Computed values

Task: estimate the r²SCAN result for Fe at the W position (FeW) (next to 6 S) in a sheet of MoS4Se2W2 (16.7% Fe doping).
Answer: E_vac − E_VBM 5.10 eV

Q: What does GGA-PBE give for Cd at the Au position (CdAu) (site 3 of 3) in monoclinic AgAu3CuSn3 in Pm (16.7% Cd doping)?
A: The DOS within ~0.4 eV of EF is 0.406 states/eV per atom.